CrV₄ (I4/m, No. 87) by HSEsol → near-Fermi-level density of states (DOS, window half-width ≈ 0.2 eV) 0.969 states/eV per atom
Ti3Ge (Pm-3n) by HSE → near-Fermi-level density of states (DOS, window half-width ≈ 0.2 eV) 0.900 states/eV per atom
CoSiN₂ (P6₃/mmc, No. 194), keeping the CoCN₂ lattice by MACE-MPA-0 (machine-learned potential) (remark: without LO-TO splitting) → highest optical phonon frequency at Γ 1194 cm⁻¹
Ba5SrS2Se4 (C2/m) by r²SCAN → static dielectric constant ε0 13.0
ScInO₃ (Imma, No. 74), keeping the YScO₃ lattice by QSGW → calculated energy band gap 3.62 eV
TiTe₃ (titanium tritelluride) (P2₁/m, No. 11) by HSE06+D3(BJ) → atomic volume 24.7 Å^3/atom
Li₂Sr₂SSeF₂ (P4mm, No. 99) by GGA-PBEsol → bulk modulus K 52 GPa
SnGa₂AuSr (Imm2, No. 44) by SevenNet-l3i5 (machine-learned potential) → lowest ω_opt(Γ) (< 0 if imaginary) 35.99 cm⁻¹
Sr2Zn2Al (Immm) by MS2 (remark: doubtful: it includes the strain energy of another functional's geometry) → heat of formation -0.19 eV/atom
V₄CN₃ (Cmm2, No. 35), keeping the Ta₄CN₃ lattice by r²SCAN (remark: doubtful) → intrinsic resistivity at 300 K 183.4 μΩ-cm
Ga₃B₄P₇ (I-4m2, No. 119), pressurized to 1.5 GPa by HSE → atomic volume 14.8 Å^3/atom
W (tungsten) (Pm-3n, No. 223) by PBEsol+SOC (remark: doubtful) → near-Fermi-level density of states (DOS, window half-width ≈ 0.2 eV) 0.378 states/eV per atom
Al₂Co₅ (R-3m, No. 166) by r²SCAN → near-Fermi-level density of states (DOS, window half-width ≈ 0.2 eV) 0.724 states/eV per atom, spin polarization near EF -57.55 %, largest local magnetic moment (spin contribution) 2.096 μB
AlB₂N₃ (P3m1, No. 156), +1% [11-20] uniaxial strain, lateral dimensions fixed by M06-2X → calculated energy band gap 7.27 eV
WCdBa₂O₆ (I4/m, No. 87), pressurized to 6 GPa by GGA-PBEsol → lowest ω_opt(Γ) (< 0 if imaginary) 58.89 cm⁻¹, one-third of the trace of the high-frequency dielectric tensor 4.947, mean long-wavelength refractive index 2.224, linear birefringence (e-ray index minus o-ray index) 0.013
AlIn₅N₆ (R3, No. 146) by GGA-PBEsol → lowest ω_opt(Γ) (< 0 if imaginary) 89.33 cm⁻¹
Ni₂La₂GeP (P-6m2, No. 187) by DFT-LDA → heat of formation -0.98 eV/atom
Tl₃Sr₂BaS₃Cl₃ (Cm, No. 8), ε_biax = -2% in the (001) plane by r²SCAN → elastic strain energy 4.066 meV atom⁻¹, mean in-plane stress σ∥ (positive = tensile) -1.019 GPa
InAu₅Sb (P4/mmm, No. 123) by PET-OMat-S (machine-learned potential) → atomic volume 20.9 Å^3/atom
zinc-blende AlAs (F-43m) by PBEsol+D4 → static dielectric constant ε0 11.4 [experimental value: static permittivity = 10.1 (zincblende, 298 K)]
PbCs₂ClBr₅ (I4mm, No. 107) by HSE → calculated energy band gap 1.62 eV
half-Heusler PtMgSb by PET-OMAD-S (machine-learned potential) → bulk modulus K 95 GPa
WSTe (R3m) by rVV10 → lowest ω_opt(Γ) (< 0 if imaginary) 19.93 cm⁻¹
PtPd (Pmmn) by PET-OMAD-S (machine-learned potential) → atomic volume 14.7 Å^3/atom
AlB₃As₄ (R3m, No. 160), pressurized to 4 GPa by GGA-PBEsol (remark: without LO-TO splitting) → highest optical phonon frequency at Γ 695 cm⁻¹
Ir4NiSi2 (R-3m), +1.5% biaxial strain in the (0001) plane by r²SCAN (remark: without LO-TO splitting) → highest optical phonon frequency at Γ 376 cm⁻¹
YCoIn2 (Cmcm) by PET-OMat-S (machine-learned potential) → arithmetic mean of the Voigt and Reuss shear moduli 26.91 GPa, Young's modulus (Voigt–Reuss–Hill average) 72.40 GPa, maximum zone-centre vibrational frequency of the computational cell 194.3 cm⁻¹, Voigt-Reuss-Hill Poisson ratio ν_VRH 0.345, isotropic aggregate VP 3.899 km s⁻¹, aggregate shear-wave velocity VS 1.896 km s⁻¹
Pb₄MgS₅ (Immm, No. 71) by GGA-PBEsol → conduction-band effective mass 0.21 m₀
InGaSb2Se2 (Pm) by r2SCAN+D3(BJ) → atomic volume 31.3 Å^3/atom
Al₂SrC₂ (P-3m1, No. 164), ε_biax = +1% in the (0001) plane by r²SCAN → a 3.554 Å, unit-cell parameter c 6.564 Å, crystal density 3.830 g/cc, mean nearest-neighbour distance 2.255 Å, minimum first-shell coordination distance d_min of C 2.106 Å, distance from C to its farthest first-shell neighbor 2.128 Å
Al₂Zn₄Ba₂SiGe (Amm2, No. 38) by r2SCAN+SOC → near-Fermi-level density of states (DOS, window half-width ≈ 0.2 eV) 0.349 states/eV per atom
Nb2MoW (Ama2) by GGA-PBEsol → isotropic aggregate VP 5.021 km s⁻¹, aggregate shear-wave velocity VS 1.944 km s⁻¹, θD from elastic constants 256.5 K